Simulation summary

With PBEsol ΔSCF on r²SCAN+rVV10 geometries, we obtain for an O atom (in C2CoNO3; bonded to N) of reacted Co(CO)3(NO) (split into C2CoNO3 (on Al and Ru) and CO (on Ru)) on clean RuAl(110) (coverage 1.00 × 10¹⁴ cm⁻²) (remark: its lab check passed, but had no case like this; other products may be lower) an O 1s core-level binding energy (CLBE, Fermi-level reference, aligned to one measured peak) of 531.19 eV.